Within r2SCAN meta-GGA, the strontium tantalum oxide Sr3Ta4O12 (Im-3) is found to have a Bader volume averaged over Sr sites of 15.9 Å^3, a Bader volume averaged over Ta sites of 9.4 Å^3 and a Bader volume averaged over O sites of 13.8 Å^3.
Zr3RuCu2 (P-3m1) was studied in r2SCAN meta-GGA, where its Bader volume averaged over Zr sites equals 14.7 Å^3, its Bader volume averaged over Ru sites equals 24.5 Å^3 and its Bader volume averaged over Cu sites equals 17.8 Å^3.
LaRhAl (P-62m) was studied in r2SCAN meta-GGA, where its Bader volume averaged over La sites equals 21.3 Å^3, its Bader volume averaged over Rh sites equals 27.8 Å^3 and its Bader volume averaged over Al sites equals 13.7 Å^3.
Ca3In2Si3O12 (Ia-3d) was studied in r2SCAN meta-GGA, where its Bader volume averaged over Ca sites equals 11.4 Å^3, its Bader volume averaged over In sites equals 11.1 Å^3, its Bader volume averaged over Si sites equals 2.9 Å^3 and its Bader volume averaged over O sites equals 14.1 Å^3.
Mg2Pd4AuBi (R-3m) was studied in r2SCAN meta-GGA, where its Bader volume averaged over Mg sites equals 5.8 Å^3, its Bader volume averaged over Pd sites equals 20.6 Å^3, its Bader volume averaged over Au sites equals 20.6 Å^3 and its Bader volume averaged over Bi sites equals 22.0 Å^3.
Within r2SCAN+rVV10, Li4RaBi2 intermetallic (R-3m) is found to have a Bader volume averaged over Li sites of 4.4 Å^3, a Bader volume averaged over Ra sites of 35.9 Å^3 and a Bader volume averaged over Bi sites of 67.1 Å^3.
Within r2SCAN+rVV10, C18H12BeN2O2S2 (Aea2) is found to have a Bader volume averaged over N sites of 13.6 Å^3, a Bader volume averaged over H sites of 6.5 Å^3, a Bader volume averaged over Be sites of 1.4 Å^3, a Bader volume averaged over C sites of 10.9 Å^3, a Bader volume averaged over O sites of 15.7 Å^3 and a Bader volume averaged over S sites of 25.6 Å^3.
Ni15Zn4Ga intermetallic (P4/mmm) was studied in r2SCAN meta-GGA, where its Bader volume averaged over Ni sites equals 11.2 Å^3, its Bader volume averaged over Zn sites equals 10.4 Å^3 and its Bader volume averaged over Ga sites equals 10.9 Å^3.
CaAu2Zn intermetallic (Pnma) was studied in r2SCAN meta-GGA, where its Bader volume averaged over Ca sites equals 13.5 Å^3, its Bader volume averaged over Au sites equals 26.1 Å^3 and its Bader volume averaged over Zn sites equals 15.2 Å^3.
Within r2SCAN meta-GGA, Rh6SiB3 (P21/m) is found to have a Bader volume averaged over Rh sites of 14.9 Å^3, a Bader volume averaged over Si sites of 9.4 Å^3 and a Bader volume averaged over B sites of 6.8 Å^3.
Ba4Mn3CmO12 (C2/m) was studied in r2SCAN+U, where its Bader volume averaged over Ba sites equals 22.5 Å^3, its Bader volume averaged over Mn sites equals 6.6 Å^3, its average QTAIM atomic volume of Cm equals 14.6 Å^3 and its Bader volume averaged over O sites equals 12.9 Å^3.
the magnesium chromium bromide Mg3CrBr8 (C2/m) was studied in r2SCAN+U+rVV10, where its Bader volume averaged over Mg sites equals 5.9 Å^3, its Bader volume averaged over Cr sites equals 12.2 Å^3 and its Bader volume averaged over Br sites equals 35.9 Å^3.
Cs2GaF5 (P4/mmm) was studied in r2SCAN meta-GGA, where its Bader volume averaged over Cs sites equals 34.2 Å^3, its Bader volume averaged over Ga sites equals 6.5 Å^3 and its Bader volume averaged over F sites equals 15.2 Å^3.
Sc5InGa4 (P4/mmm) was studied in r2SCAN meta-GGA, where its Bader volume averaged over Sc sites equals 12.6 Å^3, its Bader volume averaged over In sites equals 29.8 Å^3 and its Bader volume averaged over Ga sites equals 25.3 Å^3.
BaCuP2 (Cmcm) was studied in r2SCAN meta-GGA, where its Bader volume averaged over Ba sites equals 24.2 Å^3, its Bader volume averaged over Cu sites equals 13.4 Å^3 and its Bader volume averaged over P sites equals 22.2 Å^3.
Within r2SCAN+rVV10, C8H14CuN4O8 (P2_1/c) is found to have a Bader volume averaged over Cu sites of 9.7 Å^3, a Bader volume averaged over C sites of 9.0 Å^3, a Bader volume averaged over O sites of 17.1 Å^3, a Bader volume averaged over N sites of 11.9 Å^3 and a Bader volume averaged over H sites of 3.0 Å^3.
the cesium cadmium vanadium bromide CsCdVBr6 (C2) was studied in r2SCAN+U+rVV10, where its Bader volume averaged over Cs sites equals 39.6 Å^3, its Bader volume averaged over Cd sites equals 16.9 Å^3, its Bader volume averaged over V sites equals 10.3 Å^3 and its Bader volume averaged over Br sites equals 37.8 Å^3.
Within r2SCAN meta-GGA, BaPd2Zn9 intermetallic (I4_1/amd) is found to have a Bader volume averaged over Ba sites of 24.7 Å^3, a Bader volume averaged over Pd sites of 19.5 Å^3 and a Bader volume averaged over Zn sites of 15.3 Å^3.
Within r2SCAN meta-GGA, BaPr2FeS5 (I4/mcm) is found to have a Bader volume averaged over Ba sites of 26.2 Å^3, a Bader volume averaged over Pr sites of 19.2 Å^3, a Bader volume averaged over Fe sites of 12.3 Å^3 and a Bader volume averaged over S sites of 27.3 Å^3.
Within r2SCAN meta-GGA, CaCuSn2 intermetallic (Cmcm) is found to have a Bader volume averaged over Ca sites of 15.0 Å^3, a Bader volume averaged over Cu sites of 17.7 Å^3 and a Bader volume averaged over Sn sites of 29.9 Å^3.
Within r2SCAN meta-GGA, LaZn2Al4 intermetallic (Cmmm) is found to have a Bader volume averaged over La sites of 23.0 Å^3, a Bader volume averaged over Zn sites of 21.8 Å^3 and a Bader volume averaged over Al sites of 16.2 Å^3.
SrAu2Ga2 (I4/mmm) was studied in r2SCAN meta-GGA, where its Bader volume averaged over Sr sites equals 19.0 Å^3, its Bader volume averaged over Au sites equals 26.0 Å^3 and its Bader volume averaged over Ga sites equals 18.3 Å^3.
Sr4Zr4O11 (P1) was studied in r2SCAN meta-GGA, where its Bader volume averaged over Sr sites equals 16.9 Å^3, its Bader volume averaged over Zr sites equals 12.9 Å^3 and its Bader volume averaged over O sites equals 14.5 Å^3.
Within r2SCAN meta-GGA, ScZr2Ru intermetallic (P4mm) is found to have a Bader volume averaged over Sc sites of 12.4 Å^3, a Bader volume averaged over Zr sites of 21.8 Å^3 and a Bader volume averaged over Ru sites of 25.8 Å^3.
Within r2SCAN+rVV10, C2H5NO (R3c) is found to have a Bader volume averaged over C sites of 8.2 Å^3, a Bader volume averaged over H sites of 4.9 Å^3, a Bader volume averaged over O sites of 17.0 Å^3 and a Bader volume averaged over N sites of 16.8 Å^3.
IrSbAs (P21/c) was studied in r2SCAN meta-GGA, where its Bader volume averaged over Ir sites equals 19.8 Å^3, its Bader volume averaged over Sb sites equals 21.4 Å^3 and its Bader volume averaged over As sites equals 18.6 Å^3.
Within r2SCAN meta-GGA, Ta5Mo4Cr (P4/mmm) is found to have a Bader volume averaged over Ta sites of 15.7 Å^3, a Bader volume averaged over Mo sites of 17.7 Å^3 and a Bader volume averaged over Cr sites of 13.9 Å^3.
Within r2SCAN meta-GGA, the calcium copper rhodium oxide CaCu3Rh4O12 (Im-3) is found to have a Bader volume averaged over Ca sites of 10.9 Å^3, a Bader volume averaged over Cu sites of 9.0 Å^3, a Bader volume averaged over Rh sites of 10.8 Å^3 and a Bader volume averaged over O sites of 10.0 Å^3.
Within r2SCAN+U+rVV10, the thallium barium manganese chloride TlBa2MnCl8 (P-1) is found to have a Bader volume averaged over Tl sites of 34.6 Å^3, a Bader volume averaged over Ba sites of 26.4 Å^3, a Bader volume averaged over Mn sites of 9.5 Å^3 and a Bader volume averaged over Cl sites of 29.6 Å^3.
Within r2SCAN+rVV10, the sodium silver tin chloride NaAgSnCl4 (Imma) is found to have a Bader volume averaged over Na sites of 8.9 Å^3, a Bader volume averaged over Ag sites of 24.5 Å^3, a Bader volume averaged over Sn sites of 22.2 Å^3 and a Bader volume averaged over Cl sites of 32.5 Å^3.
AgTeO4 (C2/c) was studied in r2SCAN meta-GGA, where its Bader volume averaged over Ag sites equals 16.2 Å^3, its Bader volume averaged over Te sites equals 9.0 Å^3 and its Bader volume averaged over O sites equals 13.2 Å^3.
Within r2SCAN meta-GGA, the niobium cobalt boride NbCoB4 (P6/mmm) is found to have a Bader volume averaged over Nb sites of 11.0 Å^3, a Bader volume averaged over Co sites of 8.4 Å^3 and a Bader volume averaged over B sites of 7.4 Å^3.